Simulation summary

MgHfPt (space group P4/nmm) | r2SCAN | absorption of a small sphere in water (400 to 700 nm): 20 μm²/μm³ | absorption of a small sphere in water (700 to 1350 nm): 4.5 μm²/μm³
NaPdPb (space group Fmmm) | r2SCAN | unscreened plasma energy of free electrons: 4.60 eV | least unscreened plasma energy over polarisations: 3.51 eV | lowest plasmon: 11.61 eV | plasmonic quality −ε1/ε2 at 633 nm: 0.30 | sunlight absorbed by an opaque piece: 42 % | daylight through a 10 nm film: 31 %